{"formula": "substitutional Sn on the W site in amorphous WSi2", "case": "mean over sites", "xc": "PBEsol on r2SCAN geometries", "remark": "not checked against measurements; a learned potential made the glass; sites were chosen for an easy hop of the host's atom", "barrier to jump into a neighbouring W vacancy [eV]": 0.73}